N in place of one Ni atom in the top plane of the ferromagnetic Ni(111) surface, N displaced from the lattice site after relaxation; rev-vdW-DF2 (remark: this method missed its lab check on pure metals; metastable, as the impurity lies lower away from the site); incorporation energy of N in place of Ni (N supplied by gaseous NH3 minus 3/2 H2, removed atom added to the ferromagnetic Ni crystal): 1.75 eV; seg. energy (ref. like site at depth 4.0 Å, negative favors this site): -0.87 eV
single arsenic atom substituted into the aluminum lattice 2.4 Å beneath the (111) face; r2SCAN+rVV10 on rescaled rev-vdW-DF2 geometries (remark: the same calculation in rev-vdW-DF2 missed its lab check on pure metals); substitution energy of As for Al (As referenced to gas-phase AsH3 minus 3/2 H2, Al to solid Al): -0.07 eV; seg. energy (ref. like site at depth 4.7 Å, negative favors this site): -0.08 eV
one hafnium atom incorporated on the titanium sublattice of C54-type TiSi2 at 4.7 Å below the silicon-terminated (111) face, c > b > a cell setting; RPBE on rescaled rev-vdW-DF2 geometries (remark: the same calculation in rev-vdW-DF2 missed its lab check on pure metals; the clean surface is partly reconstructed); substitution energy E_sub (Hf on the Ti site, elemental solid reference states): 0.34 eV
single nitrogen atom substituted into the rhodium lattice 4.3 Å beneath the (111) face, N displaced from the lattice site after relaxation; BEEF-vdW on rescaled rev-vdW-DF2 geometries (remark: the same calculation in rev-vdW-DF2 missed its lab check on pure metals); substitution energy of N for Rh (N referenced to gas-phase NH3 minus 3/2 H2, Rh to solid Rh): 3.74 eV